r²SCAN+U predicts that rhombohedral chromium tungsten oxide Cr2W2O9 (#167) has a ΔG(*OH) of 0.70 eV.

r²SCAN+U predicts that monoclinic Fe2RhBO6 (#14) has a ΔG(*OH) of 0.65 eV, an overpotential for water oxidation to O₂ of 0.29 V and a ΔG_O* − ΔG_OH* of 1.31 eV.

r2SCAN gives monoclinic gadolinium iridium oxide Gd2IrO6 (#13) a ΔG(*OH) of 0.95 eV, an overpotential for water oxidation to O₂ of 0.49 V, a ΔG_O* − ΔG_OH* of 1.72 eV and an absolute deviation of ΔG_O − ΔG_OH from 1.6 eV of 0.12 eV.

r2SCAN gives inverse spinel CuFe2O4 (Imma) a ΔG(*OH) of 0.36 eV, an overpotential for water oxidation to O₂ of 0.83 V, a ΔG_O* − ΔG_OH* of 2.06 eV and an absolute deviation of ΔG_O − ΔG_OH from 1.6 eV of 0.46 eV.